First-principles data

* LaSnTe in No. 139: GGA-PBE enthalpy of formation -1.08 eV atom⁻¹
* LaMn2Si2 in I4/mmm: r²SCAN enthalpy of formation -0.63 eV atom⁻¹
* Bi2O3 in No. 62: r2SCAN+rVV10 enthalpy of formation -1.23 eV atom⁻¹; vs observed: Bi2O3 (P21/c): formation enthalpy = -573.9 kJ/mol
* LiFeSe2 in No. 160: r2SCAN+rVV10 enthalpy of formation -0.62 eV atom⁻¹
* ScMoO4(IO3) in P-1: r2SCAN+D4 enthalpy of formation -1.94 eV atom⁻¹
* CsLi2NbS4 in No. 121: r²SCAN enthalpy of formation -1.35 eV atom⁻¹
* GePN3 in No. 15: r2SCAN+rVV10 enthalpy of formation -0.29 eV atom⁻¹
* double perovskite La2MnCrO6: r2SCAN+U enthalpy of formation -3.08 eV atom⁻¹
* Na2Ca2(CO3)3 in Amm2: HSE06 enthalpy of formation -2.15 eV atom⁻¹
* MnNiBi in No. 216: r²SCAN enthalpy of formation -0.11 eV atom⁻¹
* HfCoBC in No. 129: r²SCAN enthalpy of formation -0.63 eV atom⁻¹
* (C2H8N)2(Br2)Br2 in No. 2: r2SCAN+rVV10 enthalpy of formation -0.30 eV atom⁻¹